r2SCAN+rVV10 gives a Br atom (bonded to 3 Co of the surface) of reacted HBr (split into Br (on Co) and H (on Co)) on bare Co(0001) surface (adsorbed at an areal density of 1.19/nm²) (remark: other products may be lower) an adsorbate–surface Br–Co bond length of 2.47 Å and a height along the surface normal, measured from the adsorbate-free slab's topmost heavy atom of 2.0 Å.